Simulation summary

r2SCAN+rVV10 gives a Si dangling bond (backed by three Si, a centre of the Pb family) near the interface of interface between Si<sub>4</sub>O<sub>5</sub>N<sub>2</sub> and Si(001) (0.9 Å into the Si from interface 1, total charge 0, reaction: Si• + HF → Si-F + H) (remark: one path at one site in one model; the released atom ends up bonded, not free; not checked against measurements) an E<sub>FS</sub> − E<sub>IS</sub> of -0.62 eV.